Simulation summary

crystal & space group & functional & formation energy [eV atom⁻¹] \\
\hline
Ba2MgAs2 & Ibam & r2SCAN+rVV10 & -1.27 \\
K2NiTeO6 & R3 & r2SCAN+U & -1.35 \\
ordered ScPtGa1.5Al0.5 & Cm & DFT-r2SCAN & -0.98 \\
Mg2AgZn & P4/mmm & DFT-r2SCAN & -0.14 \\